Calculated properties

r2SCAN+rVV10 run on C4H6MnN6O3 (space group P2_1/c, #14) finished: mean atoms-in-molecules (AIM) basin volume for Mn = 10.0 Å³, mean atoms-in-molecules (AIM) basin volume for C = 7.0 Å³, mean atoms-in-molecules (AIM) basin volume for O = 17.7 Å³, mean atoms-in-molecules (AIM) basin volume for N = 18.6 Å³, mean atoms-in-molecules (AIM) basin volume for H = 2.0 Å³
r2SCAN+rVV10 run on K5AgBr6 (space group C2/m) finished: mean atoms-in-molecules (AIM) basin volume for K = 21.5 Å³, mean atoms-in-molecules (AIM) basin volume for Ag = 22.3 Å³, mean atoms-in-molecules (AIM) basin volume for Br = 43.6 Å³
DFT-r2SCAN run on Mg2PdSn2 (space group C2/m) finished: mean atoms-in-molecules (AIM) basin volume for Mg = 7.4 Å³, mean atoms-in-molecules (AIM) basin volume for Pd = 29.1 Å³, mean atoms-in-molecules (AIM) basin volume for Sn = 33.2 Å³
DFT-r2SCAN run on ScHf2Co4Si4 (scandium hafnium cobalt silicide) (space group Immm, #71) finished: mean atoms-in-molecules (AIM) basin volume for Sc = 10.7 Å³, mean atoms-in-molecules (AIM) basin volume for Hf = 12.5 Å³, mean atoms-in-molecules (AIM) basin volume for Co = 13.2 Å³, mean atoms-in-molecules (AIM) basin volume for Si = 15.8 Å³
r2SCAN+U run on YFeIrO6 (space group P-31c) finished: mean atoms-in-molecules (AIM) basin volume for Y = 12.0 Å³, mean atoms-in-molecules (AIM) basin volume for Fe = 8.1 Å³, mean atoms-in-molecules (AIM) basin volume for Ir = 10.7 Å³, mean atoms-in-molecules (AIM) basin volume for O = 12.2 Å³
DFT-r2SCAN run on BaIn4Sn2 intermetallic (space group Cmmm, #65) finished: mean atoms-in-molecules (AIM) basin volume for Ba = 31.5 Å³, mean atoms-in-molecules (AIM) basin volume for In = 27.9 Å³, mean atoms-in-molecules (AIM) basin volume for Sn = 35.5 Å³
DFT-r2SCAN run on Mg2Zn intermetallic (space group P-62m, #189) finished: mean atoms-in-molecules (AIM) basin volume for Mg = 7.9 Å³, mean atoms-in-molecules (AIM) basin volume for Zn = 41.3 Å³
r2SCAN+U run on RbPu2Cl7 (space group Cmmm) finished: mean atoms-in-molecules (AIM) basin volume for Rb = 32.2 Å³, mean atoms-in-molecules (AIM) basin volume for Pu = 19.8 Å³, mean atoms-in-molecules (AIM) basin volume for Cl = 33.4 Å³
DFT-r2SCAN run on YZrSbO6 (space group P-31c, #163) finished: mean atoms-in-molecules (AIM) basin volume for Y = 13.0 Å³, mean atoms-in-molecules (AIM) basin volume for Zr = 10.1 Å³, mean atoms-in-molecules (AIM) basin volume for Sb = 8.9 Å³, mean atoms-in-molecules (AIM) basin volume for O = 14.6 Å³
r2SCAN+rVV10 run on Tl4AtBr3 (space group Cmmm, #65) finished: mean atoms-in-molecules (AIM) basin volume for Tl = 33.3 Å³, mean atoms-in-molecules (AIM) basin volume for At = 51.6 Å³, mean atoms-in-molecules (AIM) basin volume for Br = 39.6 Å³
DFT-r2SCAN run on Ca4Pt2In5 intermetallic (space group P2/m, #10) finished: mean atoms-in-molecules (AIM) basin volume for Ca = 14.3 Å³, mean atoms-in-molecules (AIM) basin volume for Pt = 29.0 Å³, mean atoms-in-molecules (AIM) basin volume for In = 33.1 Å³
DFT-r2SCAN run on Ca2Pt3In5 intermetallic (space group Cmc2_1, #36) finished: mean atoms-in-molecules (AIM) basin volume for Ca = 13.8 Å³, mean atoms-in-molecules (AIM) basin volume for Pt = 27.9 Å³, mean atoms-in-molecules (AIM) basin volume for In = 21.5 Å³